DFT results

Within r²SCAN with the gap of HSE06, with independent particles, Mg2P2Se6 (No. 163) is found to have a highest principal refractive index n_max (λ → ∞) of 2.68 and an effective single-oscillator energy of 5.7 eV.
B6GeNa (No. 63) was studied in r²SCAN with the gap of HSE06, with independent particles, where its highest principal refractive index n_max (λ → ∞) equals 2.77 and its effective single-oscillator energy equals 6.4 eV.
Within r²SCAN with the gap of HSE06, with independent particles, the lutetium scandium aluminum oxide LuScAl2O6 (No. 73) is found to have a highest principal refractive index n_max (λ → ∞) of 1.85 and an effective single-oscillator energy of 11.7 eV.
Within r²SCAN with the gap of HSE06, with independent particles, the strontium thorium tantalum oxide SrThTa2O8 (No. 5) is found to have a highest principal refractive index n_max (λ → ∞) of 2.07 and an effective single-oscillator energy of 9.6 eV.
CuGaN4Si2 (No. 7) was studied in r²SCAN+rVV10 with the gap of HSE06, with independent particles, where its highest principal refractive index n_max (λ → ∞) equals 2.19 and its effective single-oscillator energy equals 9.1 eV.
BeMgP2S6 (No. 163) was studied in r²SCAN with the gap of HSE06, with independent particles, where its highest principal refractive index n_max (λ → ∞) equals 2.59 and its effective single-oscillator energy equals 6.6 eV.
Within r²SCAN with the gap of HSE06, with independent particles, Bi2CaMg2O12Si3 (No. 142) is found to have a highest principal refractive index n_max (λ → ∞) of 1.96 and an effective single-oscillator energy of 9.2 eV.
AlGaO6Te (No. 102) (gap: G0W0) was studied in r²SCAN with the gap of G0W0 from r²SCAN, with independent particles, where its highest principal refractive index n_max (λ → ∞) equals 1.89 and its effective single-oscillator energy equals 12.2 eV.
Within r²SCAN with the gap of HSE06, with independent particles, B3Nb2O12Ta (No. 141) is found to have a highest principal refractive index n_max (λ → ∞) of 2.23 and an effective single-oscillator energy of 9.1 eV.
Within r²SCAN+rVV10 with the gap of HSE06, with independent particles, B6CuSi (No. 64) is found to have a highest principal refractive index n_max (λ → ∞) of 3.32 and an effective single-oscillator energy of 4.8 eV.
Within r²SCAN+rVV10 with the gap of HSE06, with independent particles, Bi2BeB2O7 (P-421m) is found to have a highest principal refractive index n_max (λ → ∞) of 2.18 and an effective single-oscillator energy of 8.4 eV.
Within r²SCAN with the gap of HSE06, with independent particles, MgAl2Si3O10 (P-1) is found to have a highest principal refractive index n_max (λ → ∞) of 1.68 and an effective single-oscillator energy of 15.0 eV.
Within r²SCAN with the gap of HSE06, with independent particles, Bi7Mg5SiB15O40 (P1) is found to have a highest principal refractive index n_max (λ → ∞) of 1.99 and an effective single-oscillator energy of 9.6 eV.
Within r²SCAN with the gap of HSE06, with independent particles, the lutetium yttrium oxide Lu3YO6 (No. 206) is found to have a highest principal refractive index n_max (λ → ∞) of 1.92 and an effective single-oscillator energy of 10.8 eV.
MgCN2 (R-3m) was studied in r²SCAN with the gap of HSE06, with independent particles, where its highest principal refractive index n_max (λ → ∞) equals 2.30 and its effective single-oscillator energy equals 8.3 eV.
wurtzite BeTe was studied in r²SCAN+rVV10 with the gap of HSE06, with independent particles, where its highest principal refractive index n_max (λ → ∞) equals 2.63 and its effective single-oscillator energy equals 6.1 eV.
Within r²SCAN with the gap of HSE06, with independent particles, the barium sulfide BaS2 (No. 194) is found to have a highest principal refractive index n_max (λ → ∞) of 2.17 and an effective single-oscillator energy of 6.3 eV.
B3LaO6 (No. 9) was studied in r²SCAN with the gap of HSE06, with independent particles, where its highest principal refractive index n_max (λ → ∞) equals 1.82 and its effective single-oscillator energy equals 14.0 eV.
orthorhombic perovskite AlO3Sc was studied in r²SCAN with the gap of HSE06, with independent particles, where its highest principal refractive index n_max (λ → ∞) equals 1.95 and its effective single-oscillator energy equals 10.8 eV.
Within r²SCAN with the gap of HSE06, with independent particles, Hf2SnO6 (Pbcn) (gap: HSE06) is found to have a highest principal refractive index n_max (λ → ∞) of 2.03 and an effective single-oscillator energy of 10.3 eV.
BeAl2SiS6 (Cmc21) was studied in r²SCAN with the gap of HSE06, with independent particles, where its highest principal refractive index n_max (λ → ∞) equals 2.48 and its effective single-oscillator energy equals 6.5 eV.
CdI2-type GeS2 was studied in r²SCAN with the gap of HSE06, with independent particles, where its highest principal refractive index n_max (λ → ∞) equals 2.94 and its effective single-oscillator energy equals 5.3 eV.
Within r²SCAN with the gap of HSE06, with independent particles, Hf3Zr4SiO16 (P-42m) is found to have a highest principal refractive index n_max (λ → ∞) of 2.11 and an effective single-oscillator energy of 10.4 eV.
the tungsten sulfide WS2 (No. 194) was studied in r²SCAN with the gap of HSE06, with independent particles, where its highest principal refractive index n_max (λ → ∞) equals 3.57 and its effective single-oscillator energy equals 4.4 eV.
Within r²SCAN with the gap of HSE06, with independent particles, AlBe8LiMg2N8 (No. 12) is found to have a highest principal refractive index n_max (λ → ∞) of 2.11 and an effective single-oscillator energy of 10.5 eV.
Within r²SCAN with the gap of HSE06, with independent particles, the lithium magnesium sulfide Li2Mg2S3 (No. 194) is found to have a highest principal refractive index n_max (λ → ∞) of 2.16 and an effective single-oscillator energy of 7.9 eV.
BCa2ClN2 (No. 166) was studied in r²SCAN with the gap of HSE06, with independent particles, where its highest principal refractive index n_max (λ → ∞) equals 1.94 and its effective single-oscillator energy equals 8.4 eV.
Al2O16Sn3Ta2Ti (No. 3) was studied in r²SCAN with the gap of HSE06, with independent particles, where its highest principal refractive index n_max (λ → ∞) equals 2.09 and its effective single-oscillator energy equals 8.8 eV.
ilmenite-type O3SnZn was studied in r²SCAN with the gap of HSE06, with independent particles, where its highest principal refractive index n_max (λ → ∞) equals 1.97 and its effective single-oscillator energy equals 9.4 eV.
the lithium yttrium titanium oxide LiYTi2O6 (No. 26) was studied in r²SCAN with the gap of HSE06, with independent particles, where its highest principal refractive index n_max (λ → ∞) equals 2.19 and its effective single-oscillator energy equals 8.1 eV.
Within r²SCAN+rVV10 with the gap of HSE06, with independent particles, 4H-CSi is found to have a highest principal refractive index n_max (λ → ∞) of 2.53 and an effective single-oscillator energy of 8.3 eV.
Within r²SCAN with the gap of HSE06, with independent particles, the gallium aluminum oxide GaAlO3 (No. 148) is found to have a highest principal refractive index n_max (λ → ∞) of 1.82 and an effective single-oscillator energy of 12.8 eV.